Formula  Space group  Functional  Remark  Electron effective mass [electron masses]
H5IrSr2  I4mm  HSE12s  -  0.57
ordered CaGeTe0.5Se1.5  Pm  rev-vdW-DF2  -  0.21
H4La4S2SeTe  C2/m  r²SCAN+D4  -  0.41
AsGa6NP4  P3m1  HSE06  doubtful: the gap is so narrow that the bands may be inverted  0.10
AlH6LiRb2  P-3m1  WC  -  0.44
In3Al2P5  I-4m2  LDA  -  0.19
ordered Hf0.75Zr0.25Cl2  R3m  rVV10  -  0.65
Rb4HI2Cl  Cmmm  r2SCAN  -  0.88
ordered Ga0.25Al0.75As0.5Sb0.5  P-4m2  PBEsol  -  0.08
Al2As2BP  P3m1  LDA  -  0.17
AgAuSe6Sr2Y2  Amm2  r²SCAN+SOC  -  0.84
Pb2SnSTe2  P3m1  vdW-DF3-opt2  -  0.12
Ag2Ba2O3  C2/m  PBEsol  -  0.68
InGa3Al2P6  P3m1  PBEsol  doubtful  0.34
FrLuTe2  P63/mmc  r2SCAN  -  0.44
AgAsAuO8PSr2  Amm2  WC  -  0.39
ordered K0.5Rb1.5PdH2  Amm2  LDA  -  0.31
AlB2P2Sb  P3m1  HISS  -  0.33
BaGa2Te4  Cccm  r²SCAN+SOC  -  0.27
GdGeO  C2/m  PBEsol  -  1.09
Li2MgBrCl3  Amm2  PBEsol  -  0.36
Ca5MgSe6  Cm  r2SCAN  -  0.31
K2S3SeSnTh  Pm  r2SCAN  -  0.86
LaNaOSe  P4/nmm  vdW-DF-C09  -  0.29